Formula, System, Method, Remark, "Arrhenius activation energy Ea,des for desorption of the intact molecule, T = 250 °C [eV]", log10 of the molecular desorption rate constant in s⁻¹ at 150 °C, log10 of the molecular desorption rate constant in s⁻¹ at 250 °C, log10 of the molecular desorption rate constant in s⁻¹ at 350 °C
clean TiN(100), "bis(ethylcyclopentadienyl)ruthenium adsorbed on a full inhibitor layer of p-toluidine (bound by toluidine → C7H8N* + ½ H2; 5.6 per nm²), less one molecule per cell,, 1.78 nm² cell", transition-state theory on optB88-vdW//r2SCAN+rVV10, not checked against measurements; with estimated vibrations, 0.83, 8.3, 10.2, 11.5